Computed values

According to HSE06, AuAlS2 in R-3m has a theoretical smallest direct band-gap energy Eg,dir of 3.01 eV.
According to HSE06, Cs2PdF4 in I4/mmm has a theoretical smallest direct band-gap energy Eg,dir of 4.61 eV.